Relaxed structures from a DFT study of these cases:
- tricarbonyl(trimethylenemethane)ruthenium adsorbed on a full inhibitor layer of 2,2,6,6-tetramethyl-3,5-heptanedione (enol) (bound by Hthd → C11H19O2* + ½ H2; 1.7 per nm²) on bare TiN(100)
- the reaction Ru(tmm)(CO)3 → Ru(tmm)(CO)2* + CO* (Ru(tmm)(CO)3 = tricarbonyl(trimethylenemethane)ruthenium) at a full inhibitor layer of 2,2,6,6-tetramethyl-3,5-heptanedione (enol) (bound by Hthd → C11H19O2* + ½ H2; 1.7 per nm²) on bare TiN(100)
- the reaction [C11H19O2]* + Ru(tmm)(CO)3 → [C11H19O2]Ru(tmm)(CO)2* + CO (Ru(tmm)(CO)3 = tricarbonyl(trimethylenemethane)ruthenium) at a full inhibitor layer of 2,2,6,6-tetramethyl-3,5-heptanedione (enol) (bound by Hthd → C11H19O2* + ½ H2; 1.7 per nm²) on bare TiN(100)
- tricarbonyl(trimethylenemethane)ruthenium adsorbed on a full inhibitor layer of 2,2,6,6-tetramethyl-3,5-heptanedione (enol) (bound by Hthd → C11H19O2* + ½ H2; 1.7 per nm²), less one molecule per cell, on bare TiN(100)
- the reaction [C11H19O2]* + Ru(tmm)(CO)3 → [C11H19O2]Ru(tmm)(CO)2* + CO (Ru(tmm)(CO)3 = tricarbonyl(trimethylenemethane)ruthenium) at a full inhibitor layer of 2,2,6,6-tetramethyl-3,5-heptanedione (enol) (bound by Hthd → C11H19O2* + ½ H2; 1.7 per nm²), less one molecule per cell, on bare TiN(100)

They can include metastable forms and reference structures, such as a clean host or a free molecule. Learned potentials proposed many of the starting structures, and made any amorphous part.

A slab (C40H63N80O9RuTi80), relaxed in r2SCAN+rVV10 with the first 80 atoms held:
273
Lattice="13.3585 0 0 0 13.3585 0 0 0 30" pbc="T T F"
N 0 0 6
N 6.679 0 6
Ti 4.676 0.668 6
Ti 11.355 0.668 6
N 2.672 1.336 6
N 9.351 1.336 6
Ti 0.668 2.004 6
Ti 7.347 2.004 6
N 5.343 2.672 6
N 12.023 2.672 6
Ti 3.34 3.34 6
Ti 10.019 3.34 6
N 1.336 4.008 6
N 8.015 4.008 6
Ti 6.011 4.676 6
Ti 12.691 4.676 6
N 4.008 5.343 6
N 10.687 5.343 6
Ti 2.004 6.011 6
Ti 8.683 6.011 6
N 0 6.679 6
N 6.679 6.679 6
Ti 4.676 7.347 6
Ti 11.355 7.347 6
N 2.672 8.015 6
N 9.351 8.015 6
Ti 0.668 8.683 6
Ti 7.347 8.683 6
N 5.343 9.351 6
N 12.023 9.351 6
Ti 3.34 10.019 6
Ti 10.019 10.019 6
N 1.336 10.687 6
N 8.015 10.687 6
Ti 6.011 11.355 6
Ti 12.691 11.355 6
N 4.008 12.023 6
N 10.687 12.023 6
Ti 2.004 12.691 6
Ti 8.683 12.691 6
Ti 0 0 8.112
Ti 6.679 0 8.112
N 4.676 0.668 8.112
N 11.355 0.668 8.112
Ti 2.672 1.336 8.112
Ti 9.351 1.336 8.112
N 0.668 2.004 8.112
N 7.347 2.004 8.112
Ti 5.343 2.672 8.112
Ti 12.023 2.672 8.112
N 3.34 3.34 8.112
N 10.019 3.34 8.112
Ti 1.336 4.008 8.112
Ti 8.015 4.008 8.112
N 6.011 4.676 8.112
N 12.691 4.676 8.112
Ti 4.008 5.343 8.112
Ti 10.687 5.343 8.112
N 2.004 6.011 8.112
N 8.683 6.011 8.112
Ti 0 6.679 8.112
Ti 6.679 6.679 8.112
N 4.676 7.347 8.112
N 11.355 7.347 8.112
Ti 2.672 8.015 8.112
Ti 9.351 8.015 8.112
N 0.668 8.683 8.112
N 7.347 8.683 8.112
Ti 5.343 9.351 8.112
Ti 12.023 9.351 8.112
N 3.34 10.019 8.112
N 10.019 10.019 8.112
Ti 1.336 10.687 8.112
Ti 8.015 10.687 8.112
N 6.011 11.355 8.112
N 12.691 11.355 8.112
Ti 4.008 12.023 8.112
Ti 10.687 12.023 8.112
N 2.004 12.691 8.112
N 8.683 12.691 8.112
Ti 4.706 0.675 10.226
Ti 11.386 0.674 10.226
N 2.673 1.341 10.241
N 9.35 1.332 10.247
Ti 0.638 1.999 10.225
Ti 7.316 1.998 10.23
Ti 3.361 3.332 10.236
Ti 10.037 3.324 10.22
N 1.338 4.005 10.246
N 8.02 4.001 10.238
Ti 6.007 4.656 10.213
Ti 12.686 4.675 10.239
N 4 5.342 10.239
N 10.686 5.345 10.242
Ti 1.98 6.023 10.218
Ti 8.683 6.014 10.225
N 6.68 6.676 10.235
Ti 4.68 7.338 10.218
Ti 11.381 7.356 10.224
N 2.666 8.015 10.241
N 9.356 8.015 10.241
Ti 0.64 8.673 10.225
Ti 7.342 8.692 10.22
N 5.341 9.354 10.236
Ti 3.338 10.014 10.223
Ti 10.04 10.01 10.218
N 1.336 10.685 10.24
N 8.022 10.687 10.238
Ti 6.017 11.371 10.211
Ti 12.694 11.355 10.235
N 4.003 12.028 10.237
N 10.685 12.027 10.245
Ti 1.986 12.708 10.215
Ti 8.663 12.696 10.234
N 6.682 0 10.261
N 5.342 2.671 10.269
N 12.021 2.675 10.264
N 13.357 6.675 10.266
N 12.023 9.356 10.262
N 0.002 13.356 10.263
Ti 2.684 1.345 12.229
Ti 9.342 1.329 12.23
Ti 1.329 4.017 12.236
Ti 8.012 4.02 12.221
Ti 4.012 5.339 12.226
Ti 10.687 5.34 12.232
Ti 6.682 6.691 12.224
Ti 2.676 8.016 12.228
Ti 9.345 8.015 12.227
Ti 5.338 9.341 12.226
Ti 1.336 10.689 12.228
Ti 8.007 10.691 12.23
Ti 4.01 12.009 12.214
Ti 10.695 12.016 12.236
N 4.654 0.661 12.327
N 11.338 0.652 12.326
N 0.689 2.02 12.317
N 7.372 2.009 12.333
N 10 3.345 12.347
N 6.014 4.693 12.33
N 12.688 4.677 12.349
N 11.331 7.337 12.324
N 0.689 8.696 12.326
N 9.998 10.022 12.347
N 6.001 11.333 12.331
N 12.696 11.357 12.344
N 2.026 12.683 12.326
Ti 0.009 0.007 12.414
Ti 6.668 -0.001 12.413
Ti 5.354 2.665 12.436
Ti 12.02 2.661 12.42
N 3.327 3.35 12.381
N 2.022 6.01 12.351
N 8.679 6.013 12.392
Ti 13.352 6.691 12.421
N 4.676 7.345 12.388
N 7.343 8.684 12.388
Ti 12.022 9.344 12.412
N 3.341 10.018 12.394
N 8.699 12.681 12.371
O 0.118 0.134 14.372
O 5.523 2.629 14.411
O 11.986 2.554 14.381
O 13.351 6.787 14.39
O 11.996 9.301 14.376
O 6.568 13.31 14.388
H 2.859 0.499 14.588
H 6.586 5.011 14.611
H 1.924 11.699 14.744
H 1.762 4.981 14.806
H 10.348 11.125 14.77
H 9.382 2.324 14.947
H 10.472 4.49 14.925
H 6.441 10.868 14.861
H 8.131 11.29 15.174
H 4.239 4.553 15.297
H 11.859 11.857 15.337
H 0.272 4.349 15.516
H 7.96 4.28 15.456
H 2.753 7.08 15.494
C 6.507 0.119 15.64
C 0.339 0.501 15.568
C 11.99 2.303 15.624
C 5.926 2.548 15.615
C 6.995 4.773 15.594
C 0.055 7.045 15.628
C 12.055 9.141 15.63
C 7.17 11.068 15.648
C 2.759 0.688 15.663
C 1.221 4.835 15.746
C 10.935 11.374 15.66
H 2.63 1.761 15.823
H 9.404 9.067 15.846
C 1.698 11.771 15.811
C 9.614 2.16 16.004
C 10.698 4.425 15.993
H 0.777 11.215 15.995
H 3.698 0.387 16.127
H 7.168 5.706 16.138
H 9.773 1.09 16.159
C 12.904 1.437 16.239
H 11.602 5.006 16.182
O 5.569 8.075 16.219
C 1.571 13.243 16.227
C 6.279 1.358 16.252
C 4.631 4.536 16.316
C 12.757 8.109 16.256
H 7.282 10.169 16.252
H 10.365 12.085 16.259
C 10.862 2.96 16.414
C 6.005 3.88 16.362
H 1.805 4.163 16.376
C 1.007 6.178 16.45
H 2.502 11.283 16.366
H 4.627 11.609 16.381
H 9.877 4.889 16.544
C 2.318 6.98 16.494
C 11.218 10.107 16.473
C 6.705 12.233 16.519
H 8.746 2.459 16.589
H 4.709 5.561 16.673
C 9.909 9.358 16.771
H 2.143 7.981 16.898
H 3.919 4.003 16.951
H 3.039 6.472 17.129
C 5.361 11.848 17.153
H 8.663 12.874 17.242
H 6.422 1.401 17.32
H 12.999 1.495 17.312
H 12.815 8.146 17.332
H 9.236 10.004 17.337
C 5.484 8.003 17.358
H 10.11 8.456 17.355
C 7.717 12.507 17.639
H 12.863 10.926 17.655
C 1.573 0.002 17.751
C 6.443 3.768 17.822
C 11.874 10.492 17.803
H 5.492 10.964 17.783
H 4.964 12.656 17.772
C 11.037 2.869 17.928
H 7.441 3.339 17.927
H 12.875 5.539 17.917
C 0.531 5.939 17.888
H 1.607 1.045 18.074
H 7.913 11.588 18.194
H 0.691 12.892 18.194
H 2.456 12.859 18.152
H 11.047 1.832 18.27
H 11.962 3.349 18.257
H 6.465 4.77 18.258
H 11.251 11.234 18.309
H 5.744 3.168 18.409
H 10.203 3.374 18.421
H 1.196 5.221 18.372
H 7.344 13.244 18.352
H 0.554 6.853 18.484
H 11.976 9.638 18.476
H 8.056 7.081 18.929
H 7.715 9.498 18.904
Ru 5.352 7.948 19.27
C 3.874 9.161 19.336
O 2.997 9.896 19.377
C 4.32 6.35 19.458
O 3.736 5.381 19.637
C 7.34 7.013 19.74
C 7.003 9.396 19.714
H 7.266 6.051 20.232
H 6.671 10.316 20.18
C 7.026 8.192 20.484
C 5.96 8.055 21.426
H 5.599 8.939 21.937
H 5.852 7.119 21.96

A slab (C40H63N80O9RuTi80), relaxed in r2SCAN+rVV10 with the first 80 atoms held:
273
Lattice="13.3585 0 0 0 13.3585 0 0 0 30" pbc="T T F"
N 0 0 6
N 6.679 0 6
Ti 4.676 0.668 6
Ti 11.355 0.668 6
N 2.672 1.336 6
N 9.351 1.336 6
Ti 0.668 2.004 6
Ti 7.347 2.004 6
N 5.343 2.672 6
N 12.023 2.672 6
Ti 3.34 3.34 6
Ti 10.019 3.34 6
N 1.336 4.008 6
N 8.015 4.008 6
Ti 6.011 4.676 6
Ti 12.691 4.676 6
N 4.008 5.343 6
N 10.687 5.343 6
Ti 2.004 6.011 6
Ti 8.683 6.011 6
N 0 6.679 6
N 6.679 6.679 6
Ti 4.676 7.347 6
Ti 11.355 7.347 6
N 2.672 8.015 6
N 9.351 8.015 6
Ti 0.668 8.683 6
Ti 7.347 8.683 6
N 5.343 9.351 6
N 12.023 9.351 6
Ti 3.34 10.019 6
Ti 10.019 10.019 6
N 1.336 10.687 6
N 8.015 10.687 6
Ti 6.011 11.355 6
Ti 12.691 11.355 6
N 4.008 12.023 6
N 10.687 12.023 6
Ti 2.004 12.691 6
Ti 8.683 12.691 6
Ti 0 0 8.112
Ti 6.679 0 8.112
N 4.676 0.668 8.112
N 11.355 0.668 8.112
Ti 2.672 1.336 8.112
Ti 9.351 1.336 8.112
N 0.668 2.004 8.112
N 7.347 2.004 8.112
Ti 5.343 2.672 8.112
Ti 12.023 2.672 8.112
N 3.34 3.34 8.112
N 10.019 3.34 8.112
Ti 1.336 4.008 8.112
Ti 8.015 4.008 8.112
N 6.011 4.676 8.112
N 12.691 4.676 8.112
Ti 4.008 5.343 8.112
Ti 10.687 5.343 8.112
N 2.004 6.011 8.112
N 8.683 6.011 8.112
Ti 0 6.679 8.112
Ti 6.679 6.679 8.112
N 4.676 7.347 8.112
N 11.355 7.347 8.112
Ti 2.672 8.015 8.112
Ti 9.351 8.015 8.112
N 0.668 8.683 8.112
N 7.347 8.683 8.112
Ti 5.343 9.351 8.112
Ti 12.023 9.351 8.112
N 3.34 10.019 8.112
N 10.019 10.019 8.112
Ti 1.336 10.687 8.112
Ti 8.015 10.687 8.112
N 6.011 11.355 8.112
N 12.691 11.355 8.112
Ti 4.008 12.023 8.112
Ti 10.687 12.023 8.112
N 2.004 12.691 8.112
N 8.683 12.691 8.112
Ti 4.707 0.675 10.228
Ti 11.384 0.673 10.226
N 2.673 1.34 10.243
N 9.35 1.331 10.243
Ti 0.638 1.997 10.225
Ti 7.317 1.995 10.228
Ti 3.36 3.334 10.234
Ti 10.038 3.323 10.215
N 1.338 4.004 10.245
N 8.02 4.002 10.237
Ti 6.005 4.658 10.213
Ti 12.687 4.676 10.237
N 4 5.343 10.238
N 10.687 5.346 10.24
Ti 1.983 6.023 10.22
Ti 8.684 6.017 10.223
N 6.681 6.676 10.236
Ti 4.68 7.338 10.22
Ti 11.382 7.358 10.225
N 2.666 8.015 10.242
N 9.356 8.016 10.241
Ti 0.641 8.673 10.226
Ti 7.342 8.694 10.22
N 5.342 9.354 10.238
Ti 3.339 10.014 10.224
Ti 10.04 10.008 10.221
N 1.336 10.684 10.241
N 8.022 10.688 10.239
Ti 6.018 11.373 10.217
Ti 12.694 11.354 10.237
N 4.003 12.028 10.238
N 10.684 12.026 10.245
Ti 1.986 12.706 10.215
Ti 8.662 12.697 10.237
N 6.681 0 10.266
N 5.342 2.671 10.262
N 12.022 2.675 10.262
N -0.001 6.675 10.264
N 12.024 9.356 10.265
N 0.001 13.355 10.262
Ti 2.681 1.343 12.228
Ti 9.342 1.329 12.23
Ti 1.329 4.016 12.235
Ti 8.011 4.019 12.214
Ti 4.016 5.338 12.231
Ti 10.687 5.341 12.228
Ti 6.683 6.689 12.225
Ti 2.677 8.015 12.229
Ti 9.346 8.015 12.227
Ti 5.34 9.342 12.229
Ti 1.336 10.689 12.229
Ti 8.006 10.693 12.232
Ti 4.012 12.011 12.218
Ti 10.694 12.013 12.236
N 4.654 0.659 12.33
N 11.335 0.651 12.319
N 0.688 2.019 12.318
N 7.369 2.013 12.33
N 10 3.347 12.332
N 6.021 4.694 12.334
N 12.687 4.675 12.346
N 11.332 7.336 12.324
N 0.69 8.694 12.327
N 6.003 11.337 12.345
N 12.694 11.354 12.348
N 2.024 12.683 12.331
Ti 0.004 0.007 12.413
Ti 6.671 0.007 12.427
Ti 5.349 2.667 12.415
Ti 12.02 2.663 12.412
N 3.324 3.349 12.369
N 2.023 6.009 12.351
N 8.681 6.012 12.394
Ti 13.355 6.688 12.419
N 4.679 7.346 12.389
N 7.344 8.684 12.39
Ti 12.026 9.342 12.421
N 3.341 10.018 12.394
N 9.999 10.021 12.352
N 8.697 12.681 12.375
O 6.581 0.033 14.416
O 0.076 0.129 14.367
O 11.961 2.533 14.366
O 5.433 2.662 14.39
O 13.354 6.758 14.386
O 12.014 9.266 14.392
H 2.757 0.381 14.641
H 9.281 2.359 14.624
H 10.355 4.428 14.848
H 1.669 4.929 14.768
H 5.61 5.134 14.767
H 10.315 11.082 14.781
H 1.734 11.628 14.831
H 6.322 10.928 14.917
H 3.935 4.695 15.134
H 8.024 11.327 15.19
H 0.175 4.229 15.406
H 11.83 11.765 15.39
C 0.211 0.452 15.588
C 11.828 2.211 15.587
C 5.626 2.56 15.637
C 4.903 4.951 15.578
C 13.337 6.944 15.638
C 11.998 9.054 15.64
C 6.41 0.182 15.661
C 2.623 0.639 15.697
H 9.571 0.978 15.706
C 9.415 2.06 15.669
C 1.11 4.715 15.685
H 2.631 7.018 15.671
H 9.32 9.024 15.743
C 7.07 11.128 15.687
C 10.891 11.295 15.687
H 2.464 1.718 15.777
C 10.496 4.307 15.925
C 1.573 11.73 15.907
H 3.55 0.395 16.215
C 12.697 1.331 16.244
H 8.49 2.286 16.199
H 11.388 4.865 16.212
H 4.788 5.867 16.152
H 0.683 11.156 16.17
C 6.026 1.382 16.273
C 10.611 2.818 16.276
H 1.695 4.018 16.288
H 7.475 4.48 16.285
C 12.651 7.988 16.269
H 7.179 10.233 16.301
H 10.328 12.005 16.295
C 1.432 13.212 16.279
H 9.639 4.753 16.435
O 5.075 8.415 16.424
H 2.426 11.286 16.425
C 5.41 3.829 16.478
C 0.867 6.01 16.464
C 11.13 10.003 16.474
H 4.569 11.659 16.546
C 2.189 6.772 16.64
C 6.644 12.31 16.553
C 9.8 9.266 16.696
C 6.751 4.274 17.076
H 3.461 3.216 17.244
H 2.902 6.155 17.19
H 2.029 7.701 17.193
H 9.961 8.338 17.25
H 8.643 12.952 17.15
H 12.698 1.332 17.322
H 12.636 7.977 17.348
H 9.121 9.904 17.265
C 5.339 11.939 17.268
H 6.037 1.396 17.355
C 4.421 3.571 17.62
C 5.056 8.341 17.566
C 7.715 12.613 17.61
H 7.173 3.516 17.739
H 6.604 5.192 17.651
C 1.417 0.019 17.797
C 10.613 2.63 17.791
H 12.666 5.243 17.793
C 11.731 10.342 17.842
H 12.729 10.772 17.753
C 0.305 5.681 17.851
H 5.516 11.084 17.925
H 4.958 12.762 17.876
H 1.408 1.072 18.085
H 10.606 1.573 18.064
H 9.717 3.09 18.216
H 4.249 4.497 18.175
H 7.931 11.713 18.191
H 0.549 12.89 18.248
H 2.314 12.922 18.223
H 7.387 0.027 18.308
H 4.799 2.83 18.327
H 11.484 3.099 18.255
H 0.963 4.96 18.343
H 11.092 11.075 18.343
H 0.256 6.561 18.494
H 11.794 9.468 18.492
H 7.574 7.015 18.885
H 7.62 9.455 18.9
Ru 5.082 8.29 19.484
C 3.861 9.743 19.707
C 3.793 6.91 19.779
C 6.932 7.04 19.757
C 6.98 9.447 19.773
O 3.152 10.629 19.857
O 3.044 6.083 20.035
H 6.753 6.09 20.246
H 6.842 10.397 20.275
C 6.88 8.24 20.532
C 5.9 8.257 21.571
H 5.694 7.339 22.109
H 5.736 9.177 22.118

A slab (C33H57N80O6Ti80), relaxed in r2SCAN+rVV10 with the first 80 atoms held:
256
Lattice="13.3585 0 0 0 13.3585 0 0 0 25" pbc="T T F"
N 0 0 6
N 6.679 0 6
Ti 4.676 0.668 6
Ti 11.355 0.668 6
N 2.672 1.336 6
N 9.351 1.336 6
Ti 0.668 2.004 6
Ti 7.347 2.004 6
N 5.343 2.672 6
N 12.023 2.672 6
Ti 3.34 3.34 6
Ti 10.019 3.34 6
N 1.336 4.008 6
N 8.015 4.008 6
Ti 6.011 4.676 6
Ti 12.691 4.676 6
N 4.008 5.343 6
N 10.687 5.343 6
Ti 2.004 6.011 6
Ti 8.683 6.011 6
N 0 6.679 6
N 6.679 6.679 6
Ti 4.676 7.347 6
Ti 11.355 7.347 6
N 2.672 8.015 6
N 9.351 8.015 6
Ti 0.668 8.683 6
Ti 7.347 8.683 6
N 5.343 9.351 6
N 12.023 9.351 6
Ti 3.34 10.019 6
Ti 10.019 10.019 6
N 1.336 10.687 6
N 8.015 10.687 6
Ti 6.011 11.355 6
Ti 12.691 11.355 6
N 4.008 12.023 6
N 10.687 12.023 6
Ti 2.004 12.691 6
Ti 8.683 12.691 6
Ti 0 0 8.112
Ti 6.679 0 8.112
N 4.676 0.668 8.112
N 11.355 0.668 8.112
Ti 2.672 1.336 8.112
Ti 9.351 1.336 8.112
N 0.668 2.004 8.112
N 7.347 2.004 8.112
Ti 5.343 2.672 8.112
Ti 12.023 2.672 8.112
N 3.34 3.34 8.112
N 10.019 3.34 8.112
Ti 1.336 4.008 8.112
Ti 8.015 4.008 8.112
N 6.011 4.676 8.112
N 12.691 4.676 8.112
Ti 4.008 5.343 8.112
Ti 10.687 5.343 8.112
N 2.004 6.011 8.112
N 8.683 6.011 8.112
Ti 0 6.679 8.112
Ti 6.679 6.679 8.112
N 4.676 7.347 8.112
N 11.355 7.347 8.112
Ti 2.672 8.015 8.112
Ti 9.351 8.015 8.112
N 0.668 8.683 8.112
N 7.347 8.683 8.112
Ti 5.343 9.351 8.112
Ti 12.023 9.351 8.112
N 3.34 10.019 8.112
N 10.019 10.019 8.112
Ti 1.336 10.687 8.112
Ti 8.015 10.687 8.112
N 6.011 11.355 8.112
N 12.691 11.355 8.112
Ti 4.008 12.023 8.112
Ti 10.687 12.023 8.112
N 2.004 12.691 8.112
N 8.683 12.691 8.112
Ti 4.707 0.676 10.229
Ti 11.384 0.673 10.226
N 2.674 1.341 10.242
N 9.349 1.331 10.243
Ti 0.639 1.997 10.225
Ti 7.317 1.995 10.23
Ti 3.362 3.333 10.236
Ti 10.038 3.323 10.216
N 1.339 4.005 10.245
N 8.02 4.001 10.238
Ti 6.005 4.656 10.213
Ti 12.686 4.676 10.237
N 4.001 5.342 10.238
N 10.685 5.346 10.24
Ti 1.982 6.023 10.22
Ti 8.684 6.016 10.223
N 6.68 6.677 10.236
Ti 4.679 7.338 10.219
Ti 11.382 7.357 10.224
N 2.666 8.015 10.243
N 9.355 8.016 10.24
Ti 0.641 8.673 10.225
Ti 7.342 8.694 10.218
N 5.341 9.355 10.236
Ti 3.338 10.014 10.224
Ti 10.041 10.008 10.22
N 1.336 10.684 10.24
N 8.023 10.688 10.239
Ti 6.018 11.374 10.215
Ti 12.694 11.355 10.237
N 4.003 12.028 10.238
N 10.685 12.026 10.245
Ti 1.986 12.707 10.215
Ti 8.662 12.696 10.236
N 6.681 0 10.267
N 5.342 2.671 10.266
N 12.022 2.674 10.262
N 13.357 6.674 10.264
N 12.025 9.355 10.264
N 0.001 13.355 10.262
Ti 2.681 1.344 12.229
Ti 9.342 1.329 12.23
Ti 1.329 4.017 12.235
Ti 8.011 4.018 12.216
Ti 4.017 5.338 12.229
Ti 10.687 5.341 12.228
Ti 6.682 6.687 12.224
Ti 2.677 8.014 12.229
Ti 9.345 8.016 12.226
Ti 5.34 9.343 12.225
Ti 1.335 10.689 12.228
Ti 8.006 10.692 12.231
Ti 4.011 12.011 12.217
Ti 10.694 12.013 12.236
N 4.654 0.659 12.333
N 11.335 0.652 12.319
N 0.689 2.019 12.318
N 7.369 2.012 12.335
N 10.001 3.347 12.333
N 6.02 4.693 12.338
N 12.687 4.675 12.346
N 2.023 6.009 12.35
N 11.331 7.336 12.323
N 0.69 8.693 12.326
N 9.999 10.021 12.349
N 6.003 11.336 12.339
N 12.693 11.353 12.347
N 2.023 12.683 12.33
Ti 0.005 0.006 12.411
Ti 6.672 0.006 12.427
Ti 5.352 2.668 12.426
Ti 12.02 2.662 12.413
N 3.325 3.349 12.373
N 8.681 6.012 12.392
Ti 13.355 6.688 12.419
N 4.679 7.346 12.389
N 7.344 8.684 12.389
Ti 12.025 9.341 12.418
N 3.341 10.018 12.396
N 8.698 12.681 12.375
O 6.578 0.009 14.413
O 0.071 0.129 14.365
O 11.973 2.529 14.366
O 5.448 2.666 14.413
O -0.001 6.757 14.387
O 12.011 9.263 14.386
H 2.76 0.391 14.62
H 9.287 2.345 14.645
H 10.418 4.424 14.833
H 1.73 4.969 14.761
H 10.304 11.066 14.772
H 1.757 11.642 14.797
H 5.768 5.134 14.858
H 6.286 10.898 14.883
H 4.067 4.776 15.171
H 7.988 11.273 15.172
H 0.241 4.263 15.408
H 11.809 11.775 15.379
C 0.22 0.453 15.584
C 11.846 2.218 15.59
C 5.033 4.969 15.648
C 0.022 6.972 15.635
C 12.017 9.066 15.636
C 6.401 0.145 15.66
C 2.629 0.646 15.677
H 9.597 0.977 15.738
C 9.434 2.057 15.691
C 5.652 2.541 15.657
C 1.177 4.755 15.681
H 2.692 7.062 15.661
H 9.337 9.009 15.737
C 7.029 11.077 15.662
C 10.877 11.29 15.677
H 2.461 1.723 15.76
C 10.521 4.313 15.916
C 1.58 11.73 15.872
H 0.678 11.163 16.111
H 3.561 0.408 16.189
C 12.718 1.339 16.245
H 8.514 2.282 16.229
H 11.403 4.874 16.227
H 4.948 5.879 16.244
C 6.034 1.346 16.279
C 10.632 2.827 16.281
H 1.766 4.063 16.284
C 12.704 8.022 16.266
H 7.128 10.175 16.266
H 10.303 11.993 16.282
C 1.445 13.209 16.261
H 9.648 4.764 16.392
H 2.419 11.268 16.396
C 5.455 3.796 16.531
H 7.552 4.363 16.475
C 0.93 6.051 16.458
C 11.136 10.004 16.468
H 4.513 11.68 16.503
C 6.61 12.255 16.54
C 2.248 6.824 16.632
C 9.817 9.245 16.691
H 3.449 3.224 17.173
C 6.778 4.161 17.216
H 2.963 6.222 17.196
H 2.076 7.759 17.17
H 9.996 8.311 17.227
C 5.293 11.89 17.236
H 8.613 12.85 17.165
H 12.726 1.343 17.324
H 12.717 8.03 17.344
H 9.128 9.857 17.277
H 6.045 1.351 17.361
C 4.399 3.53 17.612
C 7.672 12.53 17.612
H 12.731 10.793 17.738
C 1.443 0.006 17.78
C 10.64 2.656 17.798
H 6.646 5.062 17.822
H 12.741 5.263 17.788
C 0.372 5.718 17.846
C 11.736 10.356 17.833
H 5.433 10.995 17.849
H 7.13 3.36 17.869
H 4.943 12.695 17.886
H 1.433 1.058 18.073
H 10.64 1.601 18.081
H 9.743 3.115 18.22
H 4.232 4.438 18.198
H 7.856 11.621 18.192
H 0.581 12.872 18.236
H 2.348 12.912 18.192
H 4.715 2.745 18.301
H 11.511 3.134 18.254
H 1.04 5.007 18.34
H 11.093 11.086 18.331
H 7.352 13.306 18.308
H 0.306 6.599 18.485
H 11.807 9.485 18.488
